Computed values

Crystal & System & Method & Remark & Result \\
\hline
freestanding (001)-oriented tetragonal ZrO$_{2}$ (P42/nmc) thin film with a thickness of 6 cation layers & (a, b, c) = (3.6, 3.6, 5.2) Å for indexing, bare slab in a (1 × 2) simulation cell & LDA on r2SCAN+rVV10 geometries & not checked against measurements & surface energy γ (mean of both faces) 1.67 J m-2; E$_{rel}$ (reference: bulk monoclinic P21/c) 502.8 meV per cation; relative energy of the parent bulk polymorph, referenced to bulk monoclinic P21/c 54.7 meV per cation; unsigned vacuum potential jump ΔV$_{vac}$ between opposite faces 0.00 eV \\
unsupported 6-cation-layer HfO$_{2}$ (100) slab cleaved from the monoclinic P21/c phase & with 3 adsorbed H$_{2}$O per face in a 27 Å² surface unit cell & one-shot HSE06 on r2SCAN+rVV10 orbitals and geometries & the same calculation in r2SCAN+rVV10 missed its lab check & surface energy γ (mean of both faces, relative to the crystal and free H2O at 0 K) -0.23 J m-2; adsorption energy per H$_{2}$O relative to the bare film (negative if favorable) -1.162 eV \\
a free-standing (011) film of 8 cation layers cut from monoclinic (P21/c) Hf0.5Zr0.5O2 & Hf and Zr in alternate planes, bare & one-shot HSE06 on r2SCAN+rVV10 orbitals and geometries & not checked against measurements & surface energy γ (mean of both faces) 1.55 J m-2; E$_{rel}$ (reference: bulk monoclinic P21/c) 453.7 meV per cation \\